Calculated properties

Formula  Space group  Theory  Result
CdIn2I2Br2  C2/m  r²SCAN + SOC  VB spin splitting 0.00 meV; VB spin-splitting coefficient α 0.00 eV Å; conduction band spin-splitting energy 0.00 meV; conduction band spin splitting parameter αc 0.00 eV Å
AuSCl5  P2_1/c  r²SCAN + SOC  VB spin splitting 0.00 meV; VB spin-splitting coefficient α 0.00 eV Å; conduction band spin-splitting energy 0.00 meV; conduction band spin splitting parameter αc 0.00 eV Å
TaC2H6TeCl5  Cmc2_1  r²SCAN + SOC  VB spin splitting 8 meV; VB spin-splitting coefficient α 0.20 eV Å; conduction band spin-splitting energy 4 meV
Sr2B2O5  P-1  r²SCAN + SOC  VB spin splitting 0.00 meV; VB spin-splitting coefficient α 0.00 eV Å; conduction band spin-splitting energy 0.00 meV; conduction band spin splitting parameter αc 0.00 eV Å
KAg(NO3)2  C2/c  r²SCAN + SOC  VB spin splitting 0.00 meV; VB spin-splitting coefficient α 0.00 eV Å; conduction band spin-splitting energy 0.00 meV; conduction band spin splitting parameter αc 0.00 eV Å
GaGeF5  Immm  r²SCAN + SOC  VB spin splitting 0.00 meV; VB spin-splitting coefficient α 0.00 eV Å; conduction band spin-splitting energy 0.00 meV; conduction band spin splitting parameter αc 0.00 eV Å
C5H4Br2S4  P21/c  r²SCAN + SOC  VB spin splitting 0.00 meV; VB spin-splitting coefficient α 0.00 eV Å; conduction band spin-splitting energy 0.00 meV; conduction band spin splitting parameter αc 0.00 eV Å
delafossite AgRhO2  -  r²SCAN + SOC  VB spin splitting 0.00 meV; VB spin-splitting coefficient α 0.00 eV Å; conduction band spin-splitting energy 0.00 meV; conduction band spin splitting parameter αc 0.00 eV Å